Computed values

Li4HF3 in Pm-3m, +1.5% uniaxial strain along [111], other dimensions held | PET-MAD-S 1.6+D3(BJ) (machine-learned potential) | energy relative to the unstrained cell: 0.823 meV/atom | uniaxial stress, positive in tension: 2.227 GPa
Sr2Ru2CP2 in No. 12 | PET-OMat-S (machine-learned potential) (remark: without LO-TO splitting) | top optical phonon: 816 cm⁻¹